First-principles data

substitutional Co (Si site) at the (110) twin boundary of NiSi in the MnP structure, solute concentration per unit boundary area: 1.47 nm⁻² by DFT (r2SCAN) (remark: not checked against measurements) => most-stable-site segregation energy, bulk NiSi same-site reference, negative when bound -0.83 eV